DFT results

When tetragonal Sc4NiAl3 [P4/mmm] is calculated with DFT (r2SCAN), the partial DOS of Sc 3d states at EF per eV and Sc atom is 0.47, the partial DOS of Ni 3d states at EF per eV and Ni atom is 0.46 and the partial DOS of Al 3p states at EF per eV and Al atom is 0.16.
When trigonal BiTiTaO6 [P-31c] is calculated with DFT (r2SCAN), the zz component of the O electric-field-gradient tensor in its principal axis system is 3.44 ×10²¹ V/m², the asymmetry parameter η of the O EFG tensor is 0.33, the magnitude of the O quadrupole coupling constant is 2.13 MHz and the highest-frequency O NQR line is 0.625 MHz.
We ran DFT (r2SCAN) on tetragonal La4YGa5 [P4/mmm] and found that its absorption cross section per unit volume of a small sphere in water from 400 to 700 nm is 15 μm²/μm³ and its absorption cross section per unit volume of a small sphere in water from 700 to 1350 nm is 3.5 μm²/μm³.
When triclinic SrCo2(PO4)2 [P-1] is calculated with hybrid DFT (HSE06), the calculated bandgap energy is 4.81 eV.
We ran DFT (r2SCAN) on monoclinic Ac2GaSi [P2_1/m] and found that its worst-axis resistivity scaling figure of merit ρ0 × λ is 69.3 ×10⁻¹⁶ Ω m² and its degree of spin polarization of the current is 2 %.
When cubic MnRhCuGa [F-43m] is calculated with DFT (r2SCAN), the density of states at the Fermi energy is 0.39 per eV per atom.
When Y6PtCu2 [Immm] is calculated with DFT (r2SCAN), the worst-axis resistivity scaling figure of merit ρ0 × λ is 38.7 ×10⁻¹⁶ Ω m².
We ran r2SCAN+rVV10 on monoclinic La6GeS5 [C2/m] and found that its C46 is 27.4 GPa.
When MnTcCl6 [C2] is calculated with r2SCAN+U+rVV10 shifted to the HSE06 gap, the refractive index n (λ → ∞) is 2.06, the ε_inf is 4.24, the refractive index at 589 nm is 2.20, the zero-frequency electronic birefringence Δn(0) is 0.079, the birefringence (λ = 589 nm) is 0.148 and the direct absorption onset at α = 1 μm⁻¹ is 2.61 eV.
We ran DFT (r2SCAN) on Zr3Ni8Ga [R3m] and found that its number of electrons in occupied 4d states per Zr atom is 3.2, its centroid of the occupied Zr 4d PDOS (EF = 0) is -2.83 eV, its number of electrons in occupied 3d states per Ni atom is 8.8, its centroid of the occupied Ni 3d PDOS (EF = 0) is -2.25 eV, its number of electrons in occupied 4s states per Ga atom is 1.3 and its centroid of the occupied Ga 4s PDOS (EF = 0) is -7.19 eV.
We ran DFT (r2SCAN) on CuAg2Zn4 [P1] and found that its worst-axis resistivity scaling figure of merit ρ0 × λ is 12.5 ×10⁻¹⁶ Ω m².
When rhombohedral La4Ti3O12 [R-3] is calculated with r2SCAN shifted to the HSE06 gap, the refractive index n (λ → ∞) is 2.24, the ε_inf is 5.02, the refractive index at 589 nm is 2.30, the zero-frequency electronic birefringence Δn(0) is 0.118, the birefringence (λ = 589 nm) is 0.128 and the Abbe's number is 27.